Calculated properties

Calculations on tetragonal AlCaGaZn2 (I-4m2) with HSE yield a computed electronic band gap of 0.00 eV. Calculations on Mo at the Ta position in wolframite InO4Ta (P2/c) (1 out of 4) with DD-r2SCANH (remark: doubtful) yield a computed widest band gap in the vicinity of the Fermi level of 2.577 eV. Calculations on a (100)-oriented orthorhombic CaGeMg surface (Pnma) (14.8 Å slab) with HSE03+SOC yield an ionization potential (IP) of 2.17 eV. Calculations on trigonal Nb2Ru3Ti (P-3m1) with HSEsol yield a computed electronic band gap of 0.00 eV. With r2SCAN+rVV10+SOC, we obtain for orthorhombic Al2GaInP3Sb (Amm2) a hole conductivity effective mass (directional harmonic mean) of 0.205 m₀ and a ΔH_mix relative to In3GaP3Sb (Amm2) and Al3GaP3Sb (Amm2) of -9.998 meV/atom. With PET-OMAD-S+D3(BJ) (machine-learned potential), we obtain for triclinic Al2Br5ISn (P1) a bulk modulus B_0 of 13 GPa. Calculations on Ge substituting for N in Zr2N2Se (P63/mmc) (1 in 16) with PET-OMat-S (machine-learned potential) yield a substitution energy of 6.14 eV. Calculations on a (110)-oriented cubic AuCuHfZn surface (F-43m) (6.7 Å slab) with LDA yield a N(E) within ~0.2 eV of E_F of 0.665 states/eV per atom. With HSE, we obtain for monoclinic Pb5SSe2Te2 (Cm) (remark: doubtful: the k-mesh, or the interpolation on it, may be too coarse) a computed widest band gap in the vicinity of the Fermi level of 1.231 eV and a computed HOMO-LUMO gap of 1.231 eV. Calculations on a (001)-oriented orthorhombic Ag2In surface (Cmcm) (4.8 Å slab) with HSE (remark: doubtful) yield a N(E) within ~0.2 eV of E_F of 0.411 states/eV per atom. With r²SCAN, we obtain for a (110)-oriented tetragonal CrRu2Zn surface (P4/mmm) (4.1 Å slab) an average nearest-neighbor distance ⟨d_NN⟩ of 2.384 Å, a film thickness t from the outermost nuclear positions of 2.446 Å and a shortest nearest-neighbor distance of 2.302 Å. Calculations on a (11-20)-oriented rhombohedral Ag2LaZn surface (R-3m) (9.1 Å slab) with r²SCAN yield an average nearest-neighbor distance ⟨d_NN⟩ of 2.817 Å, a film thickness t from the outermost nuclear positions of 6.936 Å and a shortest nearest-neighbor distance of 2.709 Å. Calculations on a (11-20)-oriented rhombohedral La2PdPt surface (R-3m) (8.4 Å slab) with GGA-PBEsol yield a N(E) within ~0.2 eV of E_F of 0.701 states/eV per atom. Calculations on Y5HfP6 (C2/m) with GGA-PBEsol yield an average volume per atom of 21.0 Å³ per atom. With HSE, we obtain for As at the vanadium position in tetragonal zircon BiO4V (I41/amd) (1 out of 6) a computed widest band gap in the vicinity of the Fermi level of 3.829 eV and a computed HOMO-LUMO gap of 3.829 eV. Calculations on triclinic AsCa2Rh2 (P-1) with GGA-PBEsol yield a N(E) within ~0.4 eV of E_F of 0.372 states/eV per atom. Calculations on Sb at the As position in tetragonal As2ScY2 (P4/mbm) (1 out of 12) with r2SCAN+SOC yield a N(E) within ~0.4 eV of E_F of 0.685 states/eV per atom. With GGA-PBEsol, we obtain for tetragonal Al6AuCu4Pd (I4/mmm) an average volume per atom of 13.6 Å³ per atom. With HSE, we obtain for a slab model of the (10-10) surface of GaMn3 (~9 Å thick) (remark: not the ground state) a net magnetization of 2.69 μB per atom. Calculations on a slab model of the (100) surface of Ni4Pd (roughly 7 Å in thickness, a {211} face of the cubic parent, outermost nickel substituted with platinum) with WC yield a net magnetization of 0.53 μB per atom. Calculations on tetragonal AlCo2Cu2 (I4/mmm) with HISS (remark: doubtful: the run may have ended in a false, metastable or unconverged electronic or spin state) yield a net magnetization of 0.69 μB per atom. Calculations on a neutral W-on-Zr antisite in orthorhombic O8W2Zr (Pmn21) (supercell size: 44 atoms, reference: pure elements) with r²SCAN yield a defect formation enthalpy ΔH_f of 5.90 eV. Calculations on a (100)-oriented orthorhombic Ca2Pb surface (Pnma) (14.7 Å slab) with r²SCAN (remark: doubtful: it includes the strain energy of another functional's geometry) yield a γ_surf of 0.62 J/m². Calculations on monoclinic Ca3HfN6Sn2 (C2/m) with SevenNet-0 (machine-learned potential) yield a transverse sound velocity v_t of the polycrystalline aggregate of 3.171 km/s and a Debye temperature (elastic) of 444.1 K. With r²SCAN, we obtain for a (100)-oriented tetragonal Br5Cs2Ni surface (I4mm) (7.5 Å slab) an ionization potential (IP) of 6.32 eV. With HSE, we obtain for a slab model of the (110) surface of RhTi2W (approximately 9 Å thick, with Zr on the outermost Ti sites) a N(E) within ~0.2 eV of E_F of 0.720 states/eV per atom. With HSE06+D3, we obtain for trigonal Cl2O6P2Te (P-3) a crystallographic density D_x of 2.681 g/cm3, an average nearest-neighbor distance ⟨d_NN⟩ of 1.659 Å, a lattice parameter a of 5.148 Å, a c of 9.618 Å and a mean nearest-neighbor distance d_NN(Cl) of 1.983 Å. Calculations on Co at the Cu position in tetragonal CuInPd2 (P4/mmm) (1 out of 8) with HSE12s (remark: doubtful: the cell isn't fully relaxed) yield a N(E) within ~0.4 eV of E_F of 0.215 states/eV per atom, a spin polarisation near the Fermi level of -2.04 %, a total spin magnetic moment of the cell of 2.02 μB and a maximum local spin moment of 2.097 μB. Calculations on the (10-10) surface of SrSn2Se3 (P-3m1) (14.8 Å film) with r²SCAN yield an electron affinity (EA) of 3.99 eV. Calculations on a neutral vacancy on the As sublattice (site 2 of 6) in trigonal Al2As6BGa3 (P3m1) (supercell size: 48 atoms, reference: pure elements) with optB88-vdW (remark: doubtful: it includes the strain energy of another functional's geometry) yield a defect formation enthalpy ΔH_f of 3.36 eV. Calculations on a (110)-oriented tetragonal BeGeSb2 surface (I-42d) (8.2 Å slab) with HSE yield a computed lowest direct bandgap of 1.100 eV. Calculations on monoclinic MgO6Si2Sn (C2/c) with GGA-PBEsol yield a formation energy from the elements of -2.48 eV per atom.